Simulation summary

Calculations on MgZnO2 (P-6m2) (+2% uniaxial strain along [1-100], other dimensions held) with DFT-PBEsol yield an energy relative to the unstrained cell of 2.036 meV/atom and a uniaxial stress, positive in tension of 3.847 GPa.